Within r2SCAN meta-GGA, SnAuMgNaO₄ (P2₁/c, #14) is found to have a net magnetization of 0.00 μB per atom.

Ir$_2$BaO$_6$ (P2$_1$/m) was studied in r2SCAN meta-GGA, where its E$_f$ equals -1.36 eV atom⁻¹.

Within r2SCAN meta-GGA, the (001) surface of BaAc4NiS4 (Pmmn) (no spin) is found to have a surface energy of 0.35 J/m^2.

Within r2SCAN meta-GGA, Hf$_3$Li$_2$N$_4$ (P6$_3$/mmc) is found to have a modulus of elasticity in shear of 155 GPa and a Young's modulus of 366 GPa.

Sc$_2$Ag$_2$Ba$_3$O$_5$Te$_2$ (I4/mmm) was studied in TASK, where its TASK-calculated energy separation between the lowest direct gap and the fundamental gap equals 0.17 eV.

Within r²SCAN+rVV10, As$_2$O$_5$ (Pnma) is found to have an E$_f$ of -1.21 eV atom⁻¹. Experimentally, As2O5 (P212121) has a formation enthalpy of -920.1 kJ/mol (298 K).

Within r²SCAN+rVV10, AgCs$_2$Br$_3$ (Pnma) is found to have a mean atomic volume of 38.0 Å³/atom.

ordered GeSe$_{0.2}$S$_{0.8}$ (Cm) was studied in r2SCAN meta-GGA, where its D$_{calc}$ equals 3.55 g cm⁻³ and its cohesive energy of the solid equals 3.57 eV atom⁻¹.

Within r2SCAN meta-GGA, Ba6Lu6RhPd24Zn8 (Pm-3m) is found to have a net magnetization of 0.00 μB per atom.

AlMn$_2$BiPbO$_8$ (Cm) was studied in r²SCAN+rVV10, where its modulus of elasticity in shear equals 48 GPa and its Young's modulus equals 122 GPa.

Au$_2$Pt$_2$Pd (C2/m) was studied in r2SCAN meta-GGA, where its net magnetization equals 0.00 μB per atom.

a (1 0 1)-oriented Ru₂SmSi₂ surface (P4/nmm) was studied in r2SCAN meta-GGA, where its surface energy equals 1.80 J/m^2.

TiMg$_2$GeO$_6$ (R3) was studied in r2SCAN meta-GGA, where its mean atomic volume equals 10.0 Å³/atom.

Within HSE06 hybrid DFT, AlScLu$_2$O$_6$ (P2$_1$/c) is found to have an E$_f$ of -3.53 eV atom⁻¹.

Al$_3$LiNaSbTe$_4$ (Pm) was studied in r²SCAN+rVV10, where its D$_{calc}$ equals 4.07 g cm⁻³, its energy relative to competing phases equals 18 meV per atom and its cohesive energy of the solid equals 3.36 eV atom⁻¹.

The (0001) facet of Sn$_2$GaNi$_2$ (P$\bar{3}$m1) (spin polarization neglected) was studied in r2SCAN meta-GGA, where its surface energy equals 0.11 J/m^2.

Within r2SCAN meta-GGA, a neutral vacancy on the O sublattice (V$_{O}$) in rutile (TiO$_2$) (oxygen-rich environment) is found to have an energy of formation of 5.05 eV.

Al$_2$YLuO$_6$ (Pmn2$_1$) was studied in HSE06 hybrid DFT, where its net magnetization equals 0.00 μB per atom.

CuGd$_3$O$_6$ (P$\bar{1}$) was studied in HSE06 hybrid DFT, where its E$_f$ equals -2.77 eV atom⁻¹.

Within r2SCAN meta-GGA, rock-salt MnN (Fm$\bar{3}$m) (remark: 100% if the elements aren't told apart) is found to have a percentage of total facet area from the dominant form in the equilibrium morphology of 67 %.

Within r2SCAN meta-GGA, Pt$_7$Ni$_3$ (R$\bar{3}$m) is found to have an E$_f$ of -0.07 eV atom⁻¹. Measurements on Pt0.7Ni0.3 (alloy, Fm-3m) find a formation enthalpy of -7.238 kJ/mol (298 K, solid solution, from solid Pt and Ni).

Within r²SCAN+U, TiGeO$_4$ (Pmma) is found to have an E$_f$ of -2.56 eV atom⁻¹.

ZrAgO$_3$ (P$\bar{1}$) was studied in r2SCAN meta-GGA, where its calculated smallest direct band-gap energy E$_g$,dir equals 0.84 eV.

Within r2SCAN meta-GGA, RuOsSi3 (Pbcn) is found to have an E$_f$ of -0.54 eV atom⁻¹.

Within r²SCAN+rVV10, BiAu$_3$Pd$_4$ (I4/mmm) is found to have a modulus of elasticity in shear of 32 GPa and a Young's modulus of 91 GPa.

Within r2SCAN meta-GGA, Co$_3$Th$_2$ (Cmce) is found to have a net magnetization of 0.00 μB per atom.

PbIn$_2$Ti$_3$Hf$_4$B$_6$N$_2$ (R$\bar{3}$m) was studied in r2SCAN meta-GGA, where its elongation of the Wulff polyhedron equals 1, its flatness of the Wulff construction equals 28.37, its percentage of total facet area from the dominant form in the equilibrium morphology equals 94 % and its sphericity of the equilibrium crystal shape equals 0.24.

The (001) facet of Al$_2$TiSi (Pmma) was studied in BEEF-vdW, on RPBE's structures, where its ΔE$_{ads}$ of H* (DFT, BEEF-vdW) equals -0.05 eV, its ΔE$_{ads}$ of N* (DFT, BEEF-vdW) equals -1.48 eV and its difference in adsorption energies ΔE$_{ads}$(H) − ΔE$_{ads}$(N) at the BEEF-vdW level equals 1.44 eV.

monoclinic NbO$_5$P was studied in HSE06 hybrid DFT, where its E$_f$ equals -2.61 eV atom⁻¹.

Within r2SCAN meta-GGA, Sn$_3$TiO$_8$ (Cmmm) is found to have an E$_f$ of -2.21 eV atom⁻¹.

The (010) surface of CuCdGeO4 (Pnma) was studied in the study of adsorption in HSE06 (starting from r²SCAN's structures), where its OH adsorption energy (HSE06) equals 1.45 eV.

Ni$_7$Co$_{12}$Li$_2$ (P3m1) was studied in r2SCAN meta-GGA, where its weighted surface energy of the Wulff shape equals 1.51 J/m^2, its percentage of total facet area from the dominant form in the equilibrium morphology equals 52 %, its flatness of the Wulff construction equals 2.05, its elongation of the Wulff polyhedron equals 1 and its E$_f$ of a 5 nm nanoparticle equals 0.173 eV atom⁻¹.